compound, space group, case, method, volume [Å³/atom]
HfZr2NbSe8, R3m, at 4 GPa, PET-OMAD-S (machine-learned potential), 19.7